DFT results

| Crystal | Space group | Functional | Calculated bandgap [eV] |
|---|---|---|---|
| Ge2B2As4O13 | Pba2 | HSE06 hybrid DFT | 5.66 |
| ordered BaZr₀.₇₅Ti₀.₂₅O₃ | No. 107 | HSE06 hybrid DFT | 4.19 |
| SrGe₅(P₂Se₆)₃ | No. 7 | HSE06 hybrid DFT | 2.27 |
| CsCdGaF₆ | No. 62 | HSE06 hybrid DFT | 6.26 |
| Tl₃GeTe₃ | No. 148 | HSE06 hybrid DFT | 1.01 |
| Sc₄NbV₃Ir₈Sb₈ | No. 5 | r2SCAN meta-GGA | 0.75 |
| Li₂MgSi₄Se₂S₂ | No. 164 | HSE06 hybrid DFT | 1.46 |
| Zn₂AlTaN₄ | No. 6 | HSE06 hybrid DFT | 2.58 |